Computed values

zinc-blende BeS [F-43m], +1% biaxial strain in the (001) plane
functional: DFT-HSE06
ρ: 2.361 g/cc
average nearest-neighbor distance: 2.109 Å
minimum first-shell coordination distance d_min of S: 2.109 Å
longest S bond length in the first coordination shell: 2.109 Å
ε⊥ (normal to the (001) plane): -0.775 %
experiment: unstrained BeS (cubic, F-43m): density = 2.36 g/cm³ (298 K)

LaY2Co2B2O3 [No. 139], (001) plane strained biaxially by +1%
functional: DFT-r2SCAN
V/N: 12.7 A^3/atom

Al4ZrGeO10 [No. 38]
functional: rigid-ion Morse (force field)
bulk modulus K: 212 GPa

CsTcCl6 [No. 166]
functional: DFT (LDA)
DOS near EF (about ±0.2 eV): 1.228 states/eV per atom

Rh2AuGe [Fm-3m], on the lattice of Rh2CuGe
functional: DFT-HSE06
DOS near EF (about ±0.2 eV): 0.187 states/eV per atom
Fermi-surface average of vF: 8.546 10⁵ m/s
shear modulus (VRH average): 38.33 GPa
Young's modulus (Voigt–Reuss–Hill average): 111.3 GPa
single-crystal elastic constant C11: 458.8 GPa
single-crystal elastic constant C12: 351.1 GPa

Mn2Co4AlGe [P4/mmm]
functional: MVS
DOS near EF (about ±0.2 eV): 0.670 states/eV per atom
spin polarization around the Fermi energy: -28.24 %
max. atomic spin moment ms: 3.263 μ_B

SrCl2 [P63/mmc]
functional: AM05
formation enthalpy: -2.62 eV atom⁻¹
experiment: SrCl2 (cubic, Fm-3m): formation enthalpy = -828.9 kJ/mol (298 K)

MnFe7 [No. 229]
functional: DFT-PBEsol
remark: without LO-TO splitting
maximum zone-center phonon frequency (no LO-TO splitting): 340 cm-1

Co2Ni9As [No. 123], (001) plane strained biaxially by -0.8%
functional: DFT-r2SCAN
DOS near EF (about ±0.4 eV): 0.955 states/eV per atom
spin polarization around the Fermi energy: -65.78 %
max. atomic spin moment ms: 2.018 μ_B

Cd2Pb3S3Se2 [No. 166]
functional: WC
formation enthalpy: -0.53 eV atom⁻¹

ReCo3 [No. 194]
functional: optB88-vdW
computed VBM–CBM gap: 0.00 eV

Ag2PbSnO4 [No. 187], at 3 GPa
functional: PET-OMAD-S (machine-learned potential)
V/N: 16.0 A^3/atom

C18H8N4O2 [C2/m], +1% uniaxial strain along [100]
functional: HSE06+D3(BJ)
computed VBM–CBM gap: 2.82 eV

GaB2NSb2 [No. 156]
functional: SOGGA
V/N: 16.0 A^3/atom

UFeAs2 [No. 129], +2% [100] uniaxial strain
functional: MS-B86bl
magnetic moment per atom: 0.17 μ_B/atom

SnPt3S4Se4 [No. 156], at 1 GPa
functional: rev-vdW-DF2
DOS near EF (about ±0.4 eV): 0.216 states/eV per atom